Computed values

- O interstitial at the asymmetric Σ75 (3 -4 0)/(2 -11 10) GB (θ = 52.2°) in CsCl-structured RuAl, rank 1 among 127 sites, lowest MLIP energy first, solute density 0.75 nm⁻²: RPBE (remark: not checked against measurements) E(segregated) − E(most stable site in bulk RuAl) -1.89 eV